compound  system  theory  remark  result
freestanding (100)-oriented Hf₀.₅Zr₀.₅O₂ thin film 6 cation layers thick, cut from the ferroelectric orthorhombic Pca2_1 phase  c as polar axis, alternating Hf and Zr planes, 1×2 cell, no passivation, 2 Sc for Hf with 1 O vacancy per cell of 51 Å², dopants in the top cation layer at the face lower in vacuum level before doping  PBEsol on r²SCAN+rVV10 geometries  not checked against measurements  scandium dissolution energy (bixbyite Sc₂O₃ in, monoclinic HfO₂ out) -0.112 eV per Sc; ΔE_vac(doped) − ΔE_vac(undoped), both taken as the originally higher-E_vac face minus the originally lower one 0.42 eV
a free-standing (0001) film of 6 cation layers cut from hexagonal (P-3m1) La2O3  indexed on a 3.9 × 3.9 × 6.1 Å cell, 2×2 cell, bare, doped with 1 Sc for La per 53 Å² cell, dopants in the middle layers  r²SCAN+rVV10  not checked against measurements  solution energy (taking up bixbyite Sc2O3 and giving off hexagonal La2O3) 1.035 eV per Sc; absolute value of the change in the vacuum potential jump on dopant incorporation 0.46 eV